We ran optB88-vdW on hexagonal ZrAuIn in P63mc (remark: doubtful: it includes the strain energy of another functional's geometry) and found that its formation energy from the elements is -0.44 eV atom⁻¹.
We ran r²SCAN+D3(BJ)-ATM on orthorhombic Ga2Al2PSb3 in Pmm2 and found that its atomic volume is 26.4 Å³/atom.
We ran HSE06 hybrid DFT on rhombohedral BaMgTe2 in R3m and found that its calculated electronic band gap is 2.11 eV.
We ran DFT (PBEsol) on tetragonal Y4Rh4Pb3Si in I4mm and found that its compression modulus is 87 GPa.
We ran DFT (PBEsol) on LiAlSn in F-43m (on the lattice of LiAlGe) and found that its Poisson's ratio from the Hill-averaged bulk and shear moduli is 0.335, its speed of sound (longitudinal, polycrystalline) is 5.769 km/s, its transverse wave speed cT in a polycrystalline solid is 2.874 km/s and its ΘD (elastic) is 369.1 K.
When Rb2Au2SeS3 in Amm2 is calculated with r2SCAN meta-GGA, the atomic volume is 27.6 Å³/atom.
When trigonal LaMnBiO6 in P312 is calculated with r²SCAN+rVV10 (remark: not the ground state), the magnetic moment per atom is 0.33 μ_B/atom.
When tetragonal Ti2VSi2 in P4/mbm (-1% uniaxial strain along [110]) is calculated with MS2, the D(E) averaged from about 0.2 eV below to about 0.2 eV above EF is 0.502 states/eV per atom.
We ran rMS-RPBEl on trigonal TlSnSe3 in P-31m and found that its D(E) averaged from about 0.2 eV below to about 0.2 eV above EF is 0.090 states/eV per atom.
When rhombohedral PdNiF6 in R-3 (+1.5% shear strain between [0001] and [11-20]) is calculated with WC, the largest single-site spin moment (m_max) is 1.563 Bohr magnetons, the energy relative to the unstrained structure is 0.474 meV atom⁻¹ and the shear stress τ is 0.897 GPa.
We ran HSE06 hybrid DFT on CrAg3S4 in P-43m (remark: doubtful) and found that its formation energy from the elements is -0.19 eV atom⁻¹.
We ran DFT (PBEsol) on wurtzite aluminium nitride in P63mc (+2.25% shear strain between [0001] and [1-100]) and found that its calculated smallest valence-to-conduction band gap at the same k-point is 4.086 eV. As measured, unstrained AlN (2H, P63mc) has a band gap of 6.2 eV (direct).
We ran r2SCAN meta-GGA on tetragonal Ir2MnAl in P4/mmm and found that its formation energy from the elements is -0.73 eV atom⁻¹.
We ran BEEF-vdW on orthorhombic ZrSi2C3 in Imm2 and found that its calculated electronic band gap is 0.49 eV.
We ran DFT (PBEsol) on rhombohedral RbBaF3 in R3c and found that its elastic stiffness c33 is 31.57 GPa, its elastic stiffness c44 is 13.70 GPa, its Poisson's ratio from the Hill-averaged bulk and shear moduli is 0.336, its speed of sound (longitudinal, polycrystalline) is 3.407 km/s, its transverse wave speed cT in a polycrystalline solid is 1.694 km/s and its ΘD (elastic) is 198.8 K.
When monoclinic Mg2Pt in C2/c is calculated with HSE06 hybrid DFT, the lowest zone-centre optic mode frequency (negative when imaginary) is 70.99 cm-1.